corundum-type indium sulfide, $\mathrm{As_{S}}$, 1 out of 18 by SCAN+rVV10 (remark: doubtful: it includes the strain energy of another functional's geometry) => substitution energy 2.38 eV
TaRuCu$_{2}$ in I4/mmm, $\mathrm{Co_{Ru}}$, 1 out of 9 by DFT (PBEsol) => substitution energy 0.32 eV
Cs$_{2}$FeNiC$_{6}$N$_{6}$ in Fm-3m, $\mathrm{Va_{N}}^{0}$, relative to the pure elements, supercell of 32 atoms by MACE-MPA-0 (machine-learned potential) => formation energy 3.35 eV
Fe$_{2}$Pd$_{8}$Ag, (100) thin film, roughly 13 angstroms thick, using the ordered phase's crystallographic axes, outermost iron atoms replaced by ruthenium by hybrid DFT (HSE06) => magnetic moment 0.84 μB per atom
PdIn in P213, (001) surface, 7.8 Å film by TM (remark: doubtful: it includes the strain energy of another functional's geometry) => surface energy 1.27 J/m²
Sm$_{2}$Fe$_{2}$O$_{3}$Se$_{2}$ in I4/mmm, (100) facet, film thickness 3.9 Å by DFT (PBEsol) => work function 4.66 eV
Ca2MgSbBi in Cmc21 by DFT (r2SCAN) => electron effective mass 0.31 electron masses
In2O3 in R-3, (11-20) surface, 8.3 Å film by DFT (PBEsol) => surface energy 1.19 J/m²
InGaAs$_{2}$ in Pmc2$_{1}$, (010) facet, film thickness 14.4 Å by DFT (r2SCAN) => electron affinity 4.12 eV
Ti$_{2}$CN in P-1, $\mathrm{P_{C}}$ (site 1 of 2), 1 out of 6 by DFT (PBEsol) => substitution energy 1.71 eV
TaMo$_{5}$ in P-3m1 by r²SCAN+SOC => density of states within about 0.2 eV of the Fermi level 0.497 states/eV per atom
ZrOsAs in P31m, $\mathrm{Zr_{Os}}^{0}$, 27-atom host supercell by DFT (PBEsol) => density of states within about 0.4 eV of the Fermi level 0.494 states/eV per atom